We ran DFT-r2SCAN on tetragonal Ag$_9$K$_3$Sb$_4$S$_{12}$ (space group I-4, no. 82) and found that its formation energy from the elements is -0.47 eV atom⁻¹.

We ran r2SCAN+U on the orthorhombic Co$_2$CaO$_4$ (111) surface (space group Pnma, no. 62) (no spin) and found that its γ$_{surf}$ is 2.23 J/m^2.